DFT results

Ti₄Nb₃Al₉ (P4/mmm, no. 123), Zr_Ti center (site 3 of 3), 1 in 8
functional: DFT-r2SCAN
substitution energy E_sub: -0.11 eV

SiC₄ (R3m, no. 160), N_C center (site 8 of 8), 1 in 32
functional: DFT-PBE
substitution energy E_sub: -0.73 eV

TaVS₄ (P6̄m2, no. 187), Cr_Ta center, 1 in 4
functional: SevenNet-l3i5 (machine-learned potential)
remark: doubtful: it includes the strain energy of another functional's geometry
substitution energy E_sub: 1.44 eV

TiGeO₄ (Pnc2, no. 30), Al_Ti center, 1 in 4
functional: DFT-PBE
substitution energy E_sub: 2.57 eV

Ti2Ru2IrRhAl2 (I4mm), Ni substituting for Ir, 1 in 4
functional: DFT-PBEsol
substitution energy E_sub: 1.06 eV

ordered GaP₀.₅Sb₀.₅ (P3m1, no. 156), Si_Ga center (next to 3 P and 1 Sb), 1 in 18
functional: PET-OMat-S (machine-learned potential)
substitution energy E_sub: 1.18 eV

Ga₆AsSb₅ (Cm, no. 8), Al_Ga center (site 6 of 6), 1 in 18
functional: DFT-PBE
remark: doubtful: it includes the strain energy of another functional's geometry
substitution energy E_sub: 0.01 eV

Cu2TlInSe4 (I-4), Pt substituting for Cu (site 2 of 2), 1 in 8
functional: DFT-PBEsol
remark: doubtful: it includes the strain energy of another functional's geometry
substitution energy E_sub: 1.19 eV

TiMoS₂Te₂ (P3m1, no. 156), Bi_Ti center, 1 in 4
functional: PET-OMAD-S (machine-learned potential)
remark: doubtful: it includes the strain energy of another functional's geometry
substitution energy E_sub: 3.64 eV

ordered Ge₀.₁₂₅Si₀.₈₇₅ (R3m, no. 160), Ga_Si center (site 7 of 7), 1 in 28
functional: DFT-PBEsol
substitution energy E_sub: 0.63 eV

SrCu₂As₂ (I4/mmm, no. 139), Zn_Cu center, 1 in 10
functional: DFT-r2SCAN
substitution energy E_sub: 0.01 eV

LiPt7 (Fm-3m), Ni substituting for Pt (next to 2 Li and 10 Pt), 1 in 28
functional: PET-OMat-S (machine-learned potential)
substitution energy E_sub: 0.10 eV

HfSnS₃Se (P3m1, no. 156), Cl_Se center, 1 in 4
functional: PET-MAD-S 1.6+D3(BJ) (machine-learned potential)
substitution energy E_sub: -0.96 eV

Sr₂TiRuO₆ (P4/mmm, no. 123), H_O center (next to 2 Ru), 1 in 24
functional: DFT (LDA)
remark: doubtful: it includes the strain energy of another functional's geometry
substitution energy E_sub: 3.61 eV

NaScO₂ (I4₁/amd, no. 141), Mg_Sc center, 1 in 8
functional: PET-OMat-S (machine-learned potential)
substitution energy E_sub: 3.63 eV

BaSrZrGeO₆ (F4̄3m, no. 216), La_Ba center, 1 in 4
functional: PET-MAD-S 1.6 (machine-learned potential)
substitution energy E_sub: -1.06 eV